## TaNb (Cmmm)
DFT-r2SCAN results
remark: without LO-TO splitting
highest optical phonon frequency at Γ: 169 cm-1

## In2Ga2Se3S (Pm)
DFT-HSE06 results
remark: doubtful: the cell may not be fully relaxed
calculated energy gap: 1.3 eV